[rev-vdW-DF2] α-cristobalite SiO2(101) with 4.9 single silanols per nm², band of the Si-O stretch of OH bonded to Si (mixed with the motion of the slab's own bonds; 2 modes per cell) at the reacting site after the step O-MoCl4* + SiH4 → O-MoHCl3* + SiH3Cl (earlier: MoCl5 binds at O-H and loses Cl as HCl), 1.6 nm² cell (remark: such values missed their lab check in r2SCAN+rVV10; the product may have lower forms): harmonic wavenumber (intensity-weighted mean) = 931 cm-1
[DFT (PBEsol)] Si(001)-(2×1) slab with the remaining surface sites passivated by hydrogen, band of the umbrella of CH3 bonded to Si (one mode per cell) at the reacting site after the step SiH3CH3(g) → SiH3* + CH3* (at the two atoms of one dimer (bare Si and bare Ge)), 2.4 nm² surface cell (remark: the product may have lower forms): harmonic wavenumber = 1194 cm-1